Calculated properties

| formula | space group | case | functional | remark | result |
|---|---|---|---|---|---|
| orthorhombic CdHg$_4$SSe$_4$ | Imm2 | neutral Se-site vacancy (site 2 of 4), 30-atom cell | r2SCAN meta-GGA | - | mean outward shift of the defect site's first shell of neighbours -0.283 Å; largest shift of a host atom 1.055 Å |
| orthorhombic ZnSnSiO$_5$ | Amm2 | neutral antisite Zn on the Sn sublattice, 48-atom cell | r2SCAN meta-GGA | - | net spin moment of the cell 1.999 μB; largest spin moment on one atom 0.473 μB |
| trigonal Rh$_5$Co$_8$Ni$_3$ | P3m1 | Pt at the Co position (site 1 of 8), 4.17% Pt | AM05 | - | density of states within about 0.4 eV of the Fermi level 1.217 states/eV per atom; spin polarisation near the Fermi level -25.85 %; net spin moment of the cell 49.38 μB; largest spin moment on one atom 1.769 μB |
| monoclinic V$_5$Ru$_2$(100) slab | C2/m | 13.9 Å film | optB88-vdW | doubtful: it includes the strain energy of another functional's geometry | surface energy 3.27 J/m² |
| orthorhombic Ag$_{25}$Ge$_2$ | Immm | close pair | OFR2 | doubtful: it includes the strain energy of another functional's geometry | interaction energy of the pair (negative for attraction) -0.006 eV |
| orthorhombic MgSi$_2$O$_5$(001) slab | Cmcm | 4.8 Å film | r²SCAN+D3(BJ)-ATM | - | calculated band gap 3.65 eV |
| LaFe3Ge2 | P63/mmc | neutral N interstitial, 36-atom cell | HSE06 hybrid DFT | - | density of states within about 0.4 eV of the Fermi level 0.401 states/eV per atom; spin polarisation near the Fermi level -20.81 %; largest spin moment on one atom 3.095 μB |
| trigonal Ca$_2$Pd$_6$As$_3$ | P31m | Cd at the Ca position, 1 in 6 | BEEF-vdW | - | substitution energy 2.49 eV |
| orthorhombic CuZn$_2$Al(100) slab | Pmmn | 4.3 Å film | DFT-LDA | - | work function 4.34 eV |
| tetragonal MoFeRhNi | I$\bar{4}$m2 | neutral Fe-site vacancy, 36-atom cell | DFT (PBEsol) | - | density of states within about 0.4 eV of the Fermi level 0.873 states/eV per atom; spin polarisation near the Fermi level -16.13 %; net spin moment of the cell 17.29 μB; largest spin moment on one atom 2.187 μB |
| Y3AgZn2 | P4/mmm | (101) surface, 10.1 Å film | MS-B86bl | doubtful: it includes the strain energy of another functional's geometry | surface energy 1.32 J/m² |
| orthorhombic GeSi$_8$C$_3$ | Pmm2 | neutral Si-site vacancy (site 1 of 5), 24-atom cell | HSE06 hybrid DFT | - | density of states within about 0.4 eV of the Fermi level 0.128 states/eV per atom |
| trigonal Ga$_7$AlTe$_3$Se$_5$ | P3m1 | - | HSE06+D3(BJ) | - | calculated widest gap near the Fermi level 1.110 eV; calculated gap between filled and empty levels 1.110 eV |
| rhombohedral RaWF$_6$ | R$\bar{3}$m | neutral interstitial F, 24-atom cell | DFT (PBEsol) | doubtful: it relaxed to a cell whose proportions differ from the given one's by over 8% | density of states within about 0.4 eV of the Fermi level 0.885 states/eV per atom |
| rhombohedral Fe$_4$Ni(10$\bar{1}$1) slab | R$\bar{3}$m | 8.4 Å film | DFT (PBEsol) | - | surface energy 3.15 J/m² |
| orthorhombic Ti$_4$GaC$_2$ | Cmcm | - | r²SCAN-L | - | density of states within about 0.4 eV of the Fermi level 0.521 states/eV per atom |
| rhombohedral FeCuBi$_2$O$_6$ | R3 | - | r²SCAN+rVV10 | not the ground state; doubtful | largest spin moment on one atom 3.633 μB |
| RbKBrI | P4/mmm | - | DFT (PBEsol) | - | calculated band gap 3.99 eV |
| orthorhombic SrMg$_2$Pt | Cmcm | - | PET-MAD-S 1.6 (machine-learned potential) | - | bulk modulus 38 GPa |
| monoclinic Nb$_3$Mn$_2$Co$_7$ | C2/m | - | DFT (PBEsol) | - | density of states within about 0.4 eV of the Fermi level 1.274 states/eV per atom; spin polarisation near the Fermi level 1.09 %; largest spin moment on one atom 1.395 μB |
| Cs2GeSe4 | P-1 | - | r2SCAN meta-GGA | - | lattice constant a 7.747 Å; lattice constant b 8.657 Å; lattice constant c 9.807 Å |
| triclinic Ca$_2$Mg$_3$ZnIn | P$\bar{1}$ | - | DFT (PBEsol) | - | formation energy -0.21 eV per atom |
| hexagonal MgAgZn | P$\bar{6}$m2 | Li at the Zn position, 1 in 12 | DFT (PBEsol) | - | substitution energy -0.12 eV |
| monoclinic ThPo$_2$Br$_2$ | C2/m | - | r2SCAN meta-GGA | doubtful | density of states within about 0.4 eV of the Fermi level 0.172 states/eV per atom |